Computed values

r2SCAN meta-GGA predicts that BaAgAuZn [R3m] has a density of states at the Fermi level with spin-orbit coupling of 0.45 per eV per atom.
r2SCAN meta-GGA gives Hf₃Pt₁₂Ga [P4/mmm] a density of states at the Fermi level with spin-orbit coupling of 0.30 per eV per atom.
r2SCAN meta-GGA gives IrPtB [Fdd2] a density of states at the Fermi level with spin-orbit coupling of 0.45 per eV per atom and an atomisation energy per atom including spin-orbit effects of 6.13 eV per atom.
r2SCAN meta-GGA predicts that HfZrBiAs [P6₃mc] has a density of states at the Fermi level with spin-orbit coupling of 0.24 per eV per atom.
r2SCAN meta-GGA predicts that SrTi₂Pt₂ [I4/mmm] has a density of states at the Fermi level with spin-orbit coupling of 0.65 per eV per atom.
r2SCAN meta-GGA predicts that TiIrCuAl [F4̄3m] has a density of states at the Fermi level with spin-orbit coupling of 0.84 per eV per atom and an atomisation energy per atom including spin-orbit effects of 5.35 eV per atom.
r2SCAN meta-GGA predicts that WFeB [Pnma] has a density of states at the Fermi level with spin-orbit coupling of 0.53 per eV per atom and an atomisation energy per atom including spin-orbit effects of 6.42 eV per atom.
r2SCAN meta-GGA predicts that UPu₂HfN₄ [P2/m] has a density of states at the Fermi level with spin-orbit coupling of 0.54 per eV per atom.
r²SCAN+rVV10 predicts that Fr2Rb2CuO2 [C2/m] has a density of states at the Fermi level with spin-orbit coupling of 0.20 per eV per atom.
r2SCAN meta-GGA gives Nb₆Ru₅Pt [C2/m] a density of states at the Fermi level with spin-orbit coupling of 0.73 per eV per atom and an atomisation energy per atom including spin-orbit effects of 6.46 eV per atom.
r2SCAN meta-GGA gives HfMnC [P-62m] a density of states at the Fermi level with spin-orbit coupling of 0.34 per eV per atom and an atomisation energy per atom including spin-orbit effects of 5.88 eV per atom.
r²SCAN+U predicts that BiMn2OsO8 [Cmmm] has a density of states at the Fermi level with spin-orbit coupling of 0.22 per eV per atom.
r2SCAN meta-GGA predicts that Sc₂Zr₂BiSb [I4mm] has a density of states at the Fermi level with spin-orbit coupling of 1.06 per eV per atom.
r2SCAN meta-GGA gives Rb₂Ni₂US₄ [C2/m] a density of states at the Fermi level with spin-orbit coupling of 0.52 per eV per atom.
r2SCAN meta-GGA gives V₃WMn₄ [Pmmm] a density of states at the Fermi level with spin-orbit coupling of 0.65 per eV per atom and an atomisation energy per atom including spin-orbit effects of 4.39 eV per atom.
r2SCAN meta-GGA gives HfMoAg [P4/nmm] a density of states at the Fermi level with spin-orbit coupling of 0.44 per eV per atom.